Calculated properties

1. CdZnSeTe in P3m1: DFT (PBEsol) hole effective mass mh* harmonically averaged over directions 0.161 m0
2. LaYAl2O6 in I-42m: r2SCAN meta-GGA (remark: doubtful) hole effective mass mh* harmonically averaged over directions 1.169 m0